Simulation summary

## an N vacancy near the interface of SiO2 on Si3N4, 0.7 Å into the amorphous Si3N4 from interface 1
TASK results
remark: one site in one model; shallow levels aren't counted; the defect moves or rebonds away from this site
lowest-formation-energy charge state with the Fermi level at the valence band edge of amorphous Si3N4: 1 e
charge state of lowest formation energy at the conduction band minimum of amorphous Si3N4: -1 e